First-principles data

| compound | symmetry | case | functional | ionization potential [eV] |
|---|---|---|---|---|
| triclinic C₂₂H₁₈CuLu₂N₂O₁₈ | P-1, no. 2 | (001) face, top layer H (out of HO), then O (out of HO) and CO, from the bulk band edges | r2SCAN+rVV10 | 6.4 |
| cubic Mg₆SnO₈ | Fm-3m, no. 225 | (100) face, top layer O, then Mg₄O₂, from the bulk band edges | HSE06 hybrid DFT | 6.5 |
| 2H delafossite silver cobaltite | - | (10-10) face, top layer AgO₂, then 2 Co, from the bulk band edges | r2SCAN+U | 5.9 |
| γ-tantalum oxide nitride | - | (100) face, top layer N, then Ta, from the bulk band edges | r2SCAN meta-GGA | 7.1 |